Simulation summary

compound; symmetry; case; theory; calculated band-gap energy [eV]; measured
Sr3SnOS4; Pa-3; -; DFT (r2SCAN); 2.76; -
Cu3AlAs2; Aem2; -; r2SCAN+rVV10; 0.00; -
Nb3O5; P-1; no spin; DFT (r2SCAN); 0.00; -
ordered Mg0.5Zn2.5Ir; I4mm; -; hybrid DFT (HSE06); 0.00; -
Sr4Lu3F17; R-3; -; hybrid DFT (HSE06); 8.65; -
Mn2Hf3MoN3; Cmme; -; DFT (r2SCAN); 0.00; -
Ca6TcO8; Fm-3m; -; hybrid DFT (HSE06); 3.42; -
VBeSi4; I4/mcm; -; DFT (r2SCAN); 0.00; -
GeSe3; P1; -; r2SCAN+rVV10; 1.22; GeSe3 (amorphous): optical gap 2.04 eV (film, evaporated, as-deposited, Tauc plot)
HgMn2Te2; I4/mmm; -; r2SCAN+rVV10; 1.01; -
Cu15O12(AsO4)2; P1; -; DFT (r2SCAN); 0.30; -
defect chalcopyrite ZnAl2Se4; -; -; DD-RSH-CAM with spin-orbit coupling; 3.77; band gap 3.5 eV (single crystal, 298 K)
Cu2Se3; P63/mmc; -; r2SCAN+rVV10; 0.00; -
Rb8Ba6Lu6SnTe7O42; R-3; -; DFT (r2SCAN); 2.21; -
GeTcO4; Cmmm; -; hybrid DFT (HSE06); 2.65; -
CuAlSn2As4; I-4; -; HSE06 with spin-orbit coupling; 0.51; -
MgNiFeRuO6; R3; -; hybrid DFT (HSE06); 2.16; -
Ti3SiO8; P21/c; -; hybrid DFT (HSE06); 3.33; -
MnGaF3; R3m; -; hybrid DFT (HSE06); 4.51; -
Ba2V2O5; P4/mmm; -; DFT (r2SCAN); 0.00; -
Rb4K2Zr2Se2BrClF8; P4mm; -; hybrid DFT (HSE06); 4.71; -
ZrGaSi2; Imma; -; DFT (r2SCAN); 0.00; -
CuIn2WO4; P21/c; -; DFT (r2SCAN); 0.00; -
Ba2RuO6; Fm-3m; -; DFT (r2SCAN); 0.51; -